| formula | symmetry | system | theory | remark | result |
|---|---|---|---|---|---|
| platinum telluride PtTe | R$\bar{3}$m | neutral native Te interstitial (Te$_\text{i}$), 28-atom cell, Pt-rich | r2SCAN+rVV10 | - | ΔE$_{f}$ 2.53 eV |
| W2CrMoO12 | Cm | sheet, 1 layer | rVV10 | doubtful | conduction band minimum below the vacuum level 7.00 eV |